Calculations on LaLuS2 in R3m with PBEsol yield a C33 of 156.2 GPa, a C44 of 71.73 GPa, a free-carrier plasma energy averaged over all directions of 2.740 eV, an ω_p (basal plane) of 3.032 eV, a Drude plasma energy ħω_p along the c axis of 2.037 eV and a mean ρ_0 × λ over crystal directions of 33.36 10⁻¹⁶ Ω m².

Calculations on PtRhCuAl in P4_2/mmc with PBEsol yield a C33 of 289.4 GPa, a C44 of 125.7 GPa, a Poisson's ratio ν_H in the Hill approximation of 0.338, a polycrystalline longitudinal sound velocity of 5.154 km/s, a transverse sound velocity v_t of the polycrystalline aggregate of 2.551 km/s and an elastic Debye temperature θ_D of 361.0 K.

With PBEsol, we obtain for V6CN2 in P312 a C33 of 486.7 GPa, a C44 of 158.9 GPa, a Poisson's ratio ν_H in the Hill approximation of 0.269, a polycrystalline longitudinal sound velocity of 8.885 km/s, a transverse sound velocity v_t of the polycrystalline aggregate of 4.995 km/s and an elastic Debye temperature θ_D of 760.9 K.

With PBEsol, we obtain for BaTa2F6 in P-31m a C33 of 139.3 GPa, a C44 of 43.83 GPa, a Poisson's ratio ν_H in the Hill approximation of 0.311, a polycrystalline longitudinal sound velocity of 4.462 km/s, a transverse sound velocity v_t of the polycrystalline aggregate of 2.337 km/s and an elastic Debye temperature θ_D of 317.7 K.

Calculations on CuTa2Sb3 in P-4m2 with PBEsol yield a C33 of 266.2 GPa, a C44 of 87.14 GPa, a Poisson's ratio ν_H in the Hill approximation of 0.256, a polycrystalline longitudinal sound velocity of 4.702 km/s, a transverse sound velocity v_t of the polycrystalline aggregate of 2.692 km/s and an elastic Debye temperature θ_D of 332.2 K.

With PBEsol, we obtain for ScHfSnN in P6_3mc a C33 of 238.4 GPa, a C44 of 92.27 GPa, a Poisson's ratio ν_H in the Hill approximation of 0.247, a polycrystalline longitudinal sound velocity of 5.272 km/s, a transverse sound velocity v_t of the polycrystalline aggregate of 3.056 km/s and an elastic Debye temperature θ_D of 397.9 K.

With PBEsol, we obtain for Ti6Al2C in P4/mmm a C33 of 200.3 GPa, a C44 of 94.59 GPa, a Poisson's ratio ν_H in the Hill approximation of 0.244, a polycrystalline longitudinal sound velocity of 7.641 km/s, a transverse sound velocity v_t of the polycrystalline aggregate of 4.446 km/s and an elastic Debye temperature θ_D of 594.6 K.

With PBEsol, we obtain for In5AlN5As in P3m1 a C33 of 216.1 GPa, a C44 of 18.97 GPa, a Poisson's ratio ν_H in the Hill approximation of 0.368, a H_V (empirical estimate) of 5.076 GPa, a polycrystalline longitudinal sound velocity of 5.029 km/s and a transverse sound velocity v_t of the polycrystalline aggregate of 2.300 km/s.

With PBEsol, we obtain for ScZr2Zn6 in P6/mmm a C33 of 135.0 GPa, a C44 of 67.93 GPa, a Poisson's ratio ν_H in the Hill approximation of 0.243, a polycrystalline longitudinal sound velocity of 5.307 km/s, a transverse sound velocity v_t of the polycrystalline aggregate of 3.094 km/s and an elastic Debye temperature θ_D of 400.5 K.

With PBEsol, we obtain for PdNiSn4 in P4/mmm a C33 of 128.1 GPa, a C44 of 23.63 GPa, a free-carrier plasma energy averaged over all directions of 6.107 eV, an ω_p (basal plane) of 6.155 eV, a Drude plasma energy ħω_p along the c axis of 6.008 eV and a mean ρ_0 × λ over crystal directions of 11.99 10⁻¹⁶ Ω m².

Calculations on Nb2TaMo3 in P4mm with HSE06 yield a C33 of 374.2 GPa, a C44 of 55.70 GPa, a Poisson's ratio ν_H in the Hill approximation of 0.346, a polycrystalline longitudinal sound velocity of 5.575 km/s, a transverse sound velocity v_t of the polycrystalline aggregate of 2.708 km/s and an elastic Debye temperature θ_D of 355.6 K.

Calculations on La2Cu in I4/mcm with PBEsol yield a C33 of 34.41 GPa, a C44 of 4.50 GPa, a free-carrier plasma energy averaged over all directions of 3.614 eV, an ω_p (basal plane) of 3.567 eV, a Drude plasma energy ħω_p along the c axis of 3.707 eV and a mean ρ_0 × λ over crystal directions of 12.91 10⁻¹⁶ Ω m².

With PBEsol, we obtain for PtCo3Si4 in R3 a C33 of 381.6 GPa, a C44 of 83.48 GPa, a Poisson's ratio ν_H in the Hill approximation of 0.333, a polycrystalline longitudinal sound velocity of 6.338 km/s, a transverse sound velocity v_t of the polycrystalline aggregate of 3.172 km/s and an elastic Debye temperature θ_D of 469.8 K.

With PBEsol, we obtain for Rb2HfCl6 in P-3m1 a C33 of 20.47 GPa, a C44 of 1.46 GPa and a Poisson's ratio ν_H in the Hill approximation of 0.336.

Calculations on Ti3Ta3Al2C4 in P3m1 with PBEsol yield a C33 of 347.9 GPa, a C44 of 160.4 GPa, a Poisson's ratio ν_H in the Hill approximation of 0.210, a polycrystalline longitudinal sound velocity of 6.763 km/s, a transverse sound velocity v_t of the polycrystalline aggregate of 4.098 km/s and an elastic Debye temperature θ_D of 578.8 K.

With r2SCAN, we obtain for Pt2Cu2Al in I4/mmm a C33 of 199.6 GPa, a C44 of 104.3 GPa, a Poisson's ratio ν_H in the Hill approximation of 0.348, a polycrystalline longitudinal sound velocity of 4.581 km/s, a transverse sound velocity v_t of the polycrystalline aggregate of 2.211 km/s and an elastic Debye temperature θ_D of 312.2 K.

With PBEsol, we obtain for CdTiSO6 in P312 a C33 of 160.3 GPa, a C44 of 33.75 GPa, a Poisson's ratio ν_H in the Hill approximation of 0.334, a polycrystalline longitudinal sound velocity of 6.565 km/s, a transverse sound velocity v_t of the polycrystalline aggregate of 3.280 km/s and an elastic Debye temperature θ_D of 496.4 K.

With PBEsol, we obtain for Pd2Cd3 in P-3m1 a C33 of 191.6 GPa, a C44 of 17.22 GPa, a Poisson's ratio ν_H in the Hill approximation of 0.390, a polycrystalline longitudinal sound velocity of 3.745 km/s, a transverse sound velocity v_t of the polycrystalline aggregate of 1.593 km/s and an elastic Debye temperature θ_D of 200.4 K.

With PBEsol, we obtain for MgScZr in P3m1 a C33 of 136.6 GPa, a C44 of 25.77 GPa, a free-carrier plasma energy averaged over all directions of 3.091 eV, an ω_p (basal plane) of 3.313 eV, a Drude plasma energy ħω_p along the c axis of 2.592 eV and a mean ρ_0 × λ over crystal directions of 14.81 10⁻¹⁶ Ω m².

Calculations on Cd5STe4 in I-4m2 with r2SCAN yield a C33 of 52.64 GPa, a C44 of 19.87 GPa, a Poisson's ratio ν_H in the Hill approximation of 0.352, a polycrystalline longitudinal sound velocity of 3.372 km/s, a transverse sound velocity v_t of the polycrystalline aggregate of 1.610 km/s and an elastic Debye temperature θ_D of 167.9 K.

Calculations on Mg2NbPd3 in P4/mmm with N12 yield a C33 of 154.1 GPa, a C44 of 76.57 GPa, a Poisson's ratio ν_H in the Hill approximation of 0.301, a polycrystalline longitudinal sound velocity of 4.958 km/s, a transverse sound velocity v_t of the polycrystalline aggregate of 2.643 km/s and an elastic Debye temperature θ_D of 351.5 K.

With PBEsol, we obtain for TaNbSi2C4 in P3m1 a C33 of 404.1 GPa, a C44 of 49.92 GPa, a Poisson's ratio ν_H in the Hill approximation of 0.307, a polycrystalline longitudinal sound velocity of 7.102 km/s, a transverse sound velocity v_t of the polycrystalline aggregate of 3.745 km/s and an elastic Debye temperature θ_D of 542.2 K.

With PBEsol, we obtain for BaSr2Cd in I4/mmm a C33 of 22.90 GPa, a C44 of 12.74 GPa, a Poisson's ratio ν_H in the Hill approximation of 0.229, a polycrystalline longitudinal sound velocity of 2.737 km/s, a transverse sound velocity v_t of the polycrystalline aggregate of 1.622 km/s and an elastic Debye temperature θ_D of 151.9 K.

With PBEsol, we obtain for Ti4GeSiC2 in P-6m2 a C33 of 328.7 GPa, a C44 of 143.5 GPa, a Poisson's ratio ν_H in the Hill approximation of 0.210, a polycrystalline longitudinal sound velocity of 8.133 km/s, a transverse sound velocity v_t of the polycrystalline aggregate of 4.925 km/s and an elastic Debye temperature θ_D of 693.0 K.

With BEEF-vdW, we obtain for Lu3Ni2Au in P4/mmm a C33 of 144.1 GPa, a C44 of 39.18 GPa, a Poisson's ratio ν_H in the Hill approximation of 0.315, a polycrystalline longitudinal sound velocity of 3.445 km/s, a transverse sound velocity v_t of the polycrystalline aggregate of 1.792 km/s and an elastic Debye temperature θ_D of 220.9 K.

Calculations on Ta2NbMo3 in P4/mmm with PBEsol yield a C33 of 417.6 GPa, a C44 of 72.45 GPa, a free-carrier plasma energy averaged over all directions of 7.928 eV, an ω_p (basal plane) of 8.112 eV, a Drude plasma energy ħω_p along the c axis of 7.548 eV and a mean ρ_0 × λ over crystal directions of 6.856 10⁻¹⁶ Ω m².

Calculations on ZrTi2N3 in P4/nmm with PBEsol yield a C33 of 578.8 GPa, a C44 of 146.9 GPa, a Poisson's ratio ν_H in the Hill approximation of 0.231, a polycrystalline longitudinal sound velocity of 9.150 km/s, a transverse sound velocity v_t of the polycrystalline aggregate of 5.411 km/s and an elastic Debye temperature θ_D of 821.6 K.

With PBEsol, we obtain for RuGe2 in I4/mcm a C33 of 302.9 GPa, a C44 of 79.65 GPa, a maximum phonon frequency at Γ (simulation cell) of 290.0 cm⁻¹, a free-carrier plasma energy averaged over all directions of 5.915 eV, an ω_p (basal plane) of 6.138 eV and a Drude plasma energy ħω_p along the c axis of 5.441 eV.

Calculations on HfTaS3Se in P3m1 with rVV10 yield a C33 of 48.29 GPa, a C44 of 12.65 GPa and a Poisson's ratio ν_H in the Hill approximation of 0.240.

With HSE06, we obtain for LaRuIn5 in P4/mmm a C33 of 128.0 GPa, a C44 of 48.49 GPa, a Poisson's ratio ν_H in the Hill approximation of 0.245, a polycrystalline longitudinal sound velocity of 4.131 km/s, a transverse sound velocity v_t of the polycrystalline aggregate of 2.401 km/s and an elastic Debye temperature θ_D of 274.6 K.

Calculations on Mg2HgP2 in P3m1 with PBEsol yield a C33 of 105.8 GPa, a C44 of 24.88 GPa, a Poisson's ratio ν_H in the Hill approximation of 0.329, a polycrystalline longitudinal sound velocity of 4.359 km/s, a transverse sound velocity v_t of the polycrystalline aggregate of 2.203 km/s and an elastic Debye temperature θ_D of 272.5 K.

Calculations on Pb3GeSn2 in P3m1 with PBEsol yield a C33 of 60.83 GPa, a C44 of 12.87 GPa, a Poisson's ratio ν_H in the Hill approximation of 0.325, a polycrystalline longitudinal sound velocity of 2.777 km/s, a transverse sound velocity v_t of the polycrystalline aggregate of 1.415 km/s and an elastic Debye temperature θ_D of 143.0 K.